First-principles data

At the r2SCAN+rVV10 with HSE06 band edges level, Cmcm BaPdS2(010) on P63/mmc WSe2(0001) shows a valence band offset Ev(BaPdS2) − Ev(WSe2) of 0.484 eV and a conduction band offset Ec(BaPdS2) − Ec(WSe2) of 0.271 eV.